Computed values

H-covered AlN(0001)-2×2 with N adatoms, neutral Sb atom on N's site, 1.00 nm² cell by r2SCAN+rVV10 (remark: includes a rearrangement of the surface) → mean length of the Sb atom's bonds to the host (in an adatom's place) 2.72 Å, mean length of the Sb atom's bonds to the host (in the second atomic layer) 2.59 Å, mean length of the Sb atom's bonds to the host (in the fourth atomic layer) 2.52 Å